When a S atom occupying a N lattice site in 2H-aluminium nitride (charge 0, spin 1/2, about Cs symmetry, nucleus: Al with 3 N at 1.88 to 1.89 Å and 1 S at 2.31 Å, with the most spin) is calculated with HSE06, the e²qQ/h of ²⁷Al is 5.38 MHz, the asymmetry of the EFG tensor is 0.62, the Voronoi spin population of the atom is 0.279 electrons, the l = 0 projected spin population in the atom's PAW sphere is 0.025 electrons, the integrated p spin density inside the atomic PAW sphere is 0.065 electrons and the d-orbital spin population in the atom's PAW sphere is 0.024 electrons.